## the reaction RhCl3* → RhCl2* + Cl* on Rh(211)
r2SCAN+rVV10//rev-vdW-DF2 results
remark: the same calculation in rev-vdW-DF2 missed its lab check; it probably has a faster way to split; the slab's lower magnetic state isn't used
energy barrier for the surface reaction from the adsorbed initial state: 0.02 eV
saddle-point energy with respect to the gaseous reactant: -6.68 eV

## SiF4* → SiF3* + F* on Mo(321) precovered with 16.2 Si/nm², periodic surface cell of 1.11 square nanometres
optB88-vdW//rev-vdW-DF2 results
remark: the same calculation in rev-vdW-DF2 missed its lab check on clean surfaces' barriers
energy barrier for the surface reaction from the adsorbed initial state: 1.16 eV
saddle-point energy with respect to the gaseous reactant: 0.83 eV

## the reaction CH2NC* → CHNC* + H* on Ru(0001)
RPBE//rev-vdW-DF2 results
energy barrier for the surface reaction from the adsorbed initial state: 0.65 eV